Calculated properties

With SevenNet-l3i5 (machine-learned potential), we obtain for Pb2Zn2SSe3 (Pm, No. 6) an isotropic shear modulus μ (Hill approximation) of 12.91 GPa, a VRH Young's modulus of 35.07 GPa, a Hill-averaged Poisson ratio of 0.359, a longitudinal sound velocity vl (polycrystalline) of 3.079 km/s, a vt (polycrystal) of 1.445 km/s and a θD^el of 160.8 K. With SevenNet-l3i5 (machine-learned potential), we obtain for CoFePtNi (Pmmm, No. 47) an isotropic shear modulus μ (Hill approximation) of 80.35 GPa, a VRH Young's modulus of 212.9 GPa, a Hill-averaged Poisson ratio of 0.325, a longitudinal sound velocity vl (polycrystalline) of 4.981 km/s, a vt (polycrystal) of 2.537 km/s and a θD^el of 367.1 K. Calculations on W5Mo3 (R32) with PET-OMat-S (machine-learned potential) yield an isotropic shear modulus μ (Hill approximation) of 116.0 GPa, a VRH Young's modulus of 303.1 GPa, an elastic stiffness c11 of 406.6 GPa, an elastic stiffness c12 of 172.2 GPa, an elastic stiffness c13 of 204.1 GPa and an elastic stiffness c33 of 374.3 GPa. Calculations on CoPtGeSi (Pm, No. 6) with MACE-MPA-0 (machine-learned potential) yield an isotropic shear modulus μ (Hill approximation) of 73.82 GPa and a VRH Young's modulus of 193.7 GPa. Calculations on cubic perovskite BaFeO3 with PET-OMat-S (machine-learned potential) yield an isotropic shear modulus μ (Hill approximation) of 76.11 GPa, a VRH Young's modulus of 188.1 GPa, an elastic stiffness c11 of 199.2 GPa, an elastic stiffness c12 of 78.11 GPa, an elastic stiffness c44 of 88.72 GPa and a Hill-averaged Poisson ratio of 0.235. With PET-OMAD-S (machine-learned potential), we obtain for Pb4CCl4 (I4/mmm) an isotropic shear modulus μ (Hill approximation) of 4.44 GPa, a VRH Young's modulus of 12.91 GPa, an elastic stiffness c11 of 62.39 GPa, an elastic stiffness c12 of 44.39 GPa, an elastic stiffness c13 of 41.29 GPa and an elastic stiffness c33 of 54.39 GPa. With LDA, we obtain for K4SnS4 (P-43m, No. 215) an isotropic shear modulus μ (Hill approximation) of 10.39 GPa, a VRH Young's modulus of 27.62 GPa, an elastic stiffness c11 of 46.95 GPa, an elastic stiffness c12 of 17.02 GPa and an elastic stiffness c44 of 8.11 GPa. Calculations on Cu2ZnHfSe4 (I-42m) with PET-MAD-S 1.6 (machine-learned potential) yield an isotropic shear modulus μ (Hill approximation) of 14.89 GPa, a VRH Young's modulus of 41.55 GPa, an elastic stiffness c11 of 77.66 GPa, an elastic stiffness c12 of 67.15 GPa, an elastic stiffness c13 of 57.27 GPa and an elastic stiffness c33 of 78.14 GPa. With PBE, we obtain for In2BPAs2 (I-4m2) (remark: doubtful) an isotropic shear modulus μ (Hill approximation) of 32.84 GPa, a VRH Young's modulus of 84.72 GPa, an elastic stiffness c11 of 108.0 GPa, an elastic stiffness c12 of 36.42 GPa, an elastic stiffness c13 of 49.42 GPa and an elastic stiffness c33 of 122.6 GPa. With GFN1-xTB (tight binding), we obtain for Ga3P2As (P3m1, No. 156) an isotropic shear modulus μ (Hill approximation) of 35.78 GPa, a VRH Young's modulus of 90.67 GPa, an elastic stiffness c11 of 118.3 GPa, an elastic stiffness c12 of 42.08 GPa, an elastic stiffness c13 of 34.52 GPa and an elastic stiffness c33 of 125.0 GPa. With PET-OMat-S (machine-learned potential), we obtain for Cs6PAs (P-6m2) an isotropic shear modulus μ (Hill approximation) of 3.46 GPa, a VRH Young's modulus of 9.17 GPa, an elastic stiffness c11 of 12.62 GPa, an elastic stiffness c12 of 8.44 GPa, an elastic stiffness c13 of 3.76 GPa and an elastic stiffness c33 of 22.84 GPa. With PET-OMAD-S (machine-learned potential), we obtain for InBP2 (P-4m2, No. 115) an isotropic shear modulus μ (Hill approximation) of 55.11 GPa, a VRH Young's modulus of 139.6 GPa, an elastic stiffness c11 of 169.0 GPa, an elastic stiffness c12 of 56.02 GPa, an elastic stiffness c13 of 64.97 GPa and an elastic stiffness c33 of 191.4 GPa. Calculations on Ga4PAs2Sb (P3m1) with GFN1-xTB (tight binding) yield an isotropic shear modulus μ (Hill approximation) of 23.80 GPa, a VRH Young's modulus of 62.91 GPa, an elastic stiffness c11 of 88.91 GPa, an elastic stiffness c12 of 51.27 GPa, an elastic stiffness c13 of 30.77 GPa and an elastic stiffness c33 of 126.2 GPa. Calculations on IrCoAl2 (P4/mmm, No. 123) with SevenNet-l3i5 (machine-learned potential) yield an isotropic shear modulus μ (Hill approximation) of 85.28 GPa, a VRH Young's modulus of 226.0 GPa, an elastic stiffness c11 of 287.0 GPa, an elastic stiffness c12 of 162.3 GPa, an elastic stiffness c13 of 183.0 GPa and an elastic stiffness c33 of 317.1 GPa. Calculations on SnGe2SeTe2 (P3m1, No. 156) with MACE-MPA-0 (machine-learned potential) yield an isotropic shear modulus μ (Hill approximation) of 13.58 GPa, a VRH Young's modulus of 35.44 GPa, an elastic stiffness c11 of 66.74 GPa, an elastic stiffness c12 of 21.11 GPa, an elastic stiffness c13 of 22.57 GPa and an elastic stiffness c33 of 29.24 GPa. With MACE-MPA-0 (machine-learned potential), we obtain for MgZnSc4O8 (F-43m, No. 216) an isotropic shear modulus μ (Hill approximation) of 70.23 GPa, a VRH Young's modulus of 182.1 GPa, an elastic stiffness c11 of 217.8 GPa, an elastic stiffness c12 of 114.4 GPa, an elastic stiffness c44 of 86.24 GPa and a Hill-averaged Poisson ratio of 0.296.